| Crystal | Case | Theory | Remark | Result |
|---|---|---|---|---|
| the reaction Hf(CH3O)(MeCp)(CH3)* → Hf(MeCp)(CH3)* + CH3O* on Hf/N-terminated HfN(100) | - | r²SCAN+rVV10//rev-vdW-DF2 | the same calculation in rev-vdW-DF2 missed its lab check | activation barrier from the adsorbed reactant 1.16 eV |
| reaction Ir(C2H4)2(Cp)* → Ir(C2H4)(Cp)* + C2H4* on Ir(211) precovered with 7.7 CO per nm² | in-plane cell area 1.82 nm² | RPBE//rev-vdW-DF2 | the reactant is unbound in this method, so this means little | activation barrier from the adsorbed reactant 0.05 eV |
| the reaction Ru(CH2CHCHCH2)(PhEt)* → Ru(PhEt)* + CH2CHCHCH2* on Ru(0001) precovered with 1.3 PhEt per nm² | 1.59 nm² cell, PhEt: ethylbenzene | optB88-vdW//rev-vdW-DF2 | the same calculation in rev-vdW-DF2 missed its lab check on clean surfaces' barriers; an adsorbate's ring lies on the surface, and has nearly left its metal; the barrier may be far too high, as the path may not begin at the reactant's lowest pose; DFT didn't follow the whole path | activation barrier from the adsorbed reactant 0.50 eV |
| the reaction Co(iPr-amd)2* → Co(iPr-amd)* + iPr-amd* on Si-terminated CoSi2(111) | iPr-amd: N,N'-diisopropylacetamidinate | r²SCAN+rVV10//rev-vdW-DF2 | the same calculation in rev-vdW-DF2 missed its lab check; may be bound too weakly, as this method favours another spin | activation barrier from the adsorbed reactant 0.44 eV; energy of the transition state relative to the gas-phase reactant -2.29 eV |